Simulation summary

Compound	Case	Functional	Remark	Nuclear quadrupole coupling constant (NQCC) of gallium-69 [MHz]	Local spin population from Voronoi analysis [electrons]
GaN (gallium nitride)	Mg substituting for Ga paired with Zn substituting for Ga (Mg_Ga–Zn_Ga), charge 0, spin 1, about Cs symmetry, nucleus: Ga with 4 N at 1.91 to 1.96 Å, 3.88 Å from the atom with the most spin, mean of 2 alike	PBEsol on HSE06 geometries	probably depends on the cell's size; not a gapped ground state in this method	-10.7	0.002